Calculated properties

CoPdSi4 in P4/mmm, no. 123 by PET-OMat-S (machine-learned potential) → lowest q = 0 optical phonon frequency ν_opt (minus sign if imaginary) 127.9 cm⁻¹
Cu2Ni in I4/mmm, no. 139 by PET-MAD-S 1.6 (machine-learned potential) → lowest q = 0 optical phonon frequency ν_opt (minus sign if imaginary) 156.9 cm⁻¹
O9Pb3Ti2Zr in P4/mmm, no. 123 by MACE-MPA-0 (machine-learned potential) → lowest q = 0 optical phonon frequency ν_opt (minus sign if imaginary) -211.5 cm⁻¹
AsCdIZn in R3m, no. 160, (0001) biaxial strain, ε = -3% by PBEsol → lowest q = 0 optical phonon frequency ν_opt (minus sign if imaginary) 35.20 cm⁻¹
AgAlCu2 in R3m, no. 160 by PET-OMAD-S (machine-learned potential) → lowest q = 0 optical phonon frequency ν_opt (minus sign if imaginary) 53.15 cm⁻¹
ordered Mg0.5Zn0.5S in P-4m2, no. 115 by PBE → lowest q = 0 optical phonon frequency ν_opt (minus sign if imaginary) 103.3 cm⁻¹
ordered Ge0.625Si0.375 in P3m1, no. 156 by PBEsol → lowest q = 0 optical phonon frequency ν_opt (minus sign if imaginary) 50.08 cm⁻¹
AuPt in P4/mmm, no. 123, (110) biaxial strain, ε = +0.5% by EAM (force field) → lowest q = 0 optical phonon frequency ν_opt (minus sign if imaginary) 97.55 cm⁻¹